Calculated properties

Compound; Symmetry; System; Method; Result
strontium magnesium fluoride (SrMgF₄); Cmc2₁; (010) face, slab thickness = 22.1 Å; PBE+D3(BJ); valence band maximum below the vacuum level 7.93 eV
FeB-type titanium monosilicide; Pnma; -; r²SCAN; near-Fermi-level density of states (DOS, window half-width ≈ 0.2 eV) 0.281 states/eV per atom